Calculated properties

BSF in P-3m1 | HSE | computed band gap 4.7 eV